DFT results

Q: What does optB88-vdW//rev-vdW-DF2 give for the reaction Rh(CH2CHCHCH2)(Cp)* → Rh(CH2CHCHCH)(Cp)* + H* on Rh(111) precovered with 12.7 H per nm² (surface cell area 1.57 nm²) (remark: the same calculation in rev-vdW-DF2 missed its lab check on clean surfaces' barriers; an adsorbate's ring lies on the surface, and has nearly left its metal; an adsorbed state may be short-lived)?
A: The forward barrier E_a,fwd, referenced to the adsorbed reactant is 1.25 eV.

Task: estimate the rev-vdW-DF2 with HSE06 band edges result for interstitial Mn in zinc-blende BP (F-43m) (with the pure elements as reservoirs) (remark: a lower state may be missing; not checked against measurements).
Answer: formation energy with the Fermi level at midgap 3.54 eV and equilibrium charge state for a mid-gap Fermi level 1 e

Task: estimate the r2SCAN with semicore states result for an In atom (bonded to 5 O at 2.04 to 2.43 Å) in amorphous oxide with a metal composition of In:Ga:Zn = 2:3:1 (defect-free, melt-quenched sample 5) (remark: such values missed their lab check, which had only other elements; a learned potential made the glass).
Answer: ¹¹⁵In quadrupolar coupling constant C_Q 252 MHz

Q: What does r2SCAN ΔSCF on r2SCAN+rVV10 geometries give for a surface Ta atom (bonded to 14 Ta, and to N of the adsorbate; 2.2 Å below the adsorbate-free surface's top heavy atom) beside reacted NO (split into N (on Ta) and O (on Ta)) on uncovered (110) face of tantalum (surface coverage 0.81 nm⁻²) (remark: other products may be lower)?
A: The Ta 4f7/2 core-level binding energy (CLBE, Fermi-level reference, aligned to one measured peak) is 22.02 eV, the ΔBE(Ta 4f7/2) vs. the substrate peak is 0.46 eV, the Ta 4f7/2 BE shift from the substrate line (initial-state part only) is 0.46 eV and the Ta 4f7/2 final-state shift vs. the substrate line is 0.00 eV.